{"compound": "V_Al near the Si3N4/Al0.25Ga0.75N interface on the polar faces of Al0.25Ga0.75N", "system": "5.8 Å into the Al0.25Ga0.75N from interface 1, the metal face, (0001), of Al0.25Ga0.75N against Si3N4, at a site bonded to 4 N", "method": "DFT-r2SCAN", "remark": "one site in one model; shallow levels aren't counted; the defect moves or rebonds away from this site", "charge state with minimum formation energy at the Al0.25Ga0.75N VBM [e]": 3, "lowest-energy charge state with the Fermi level at the Al0.25Ga0.75N CBM [e]": -3}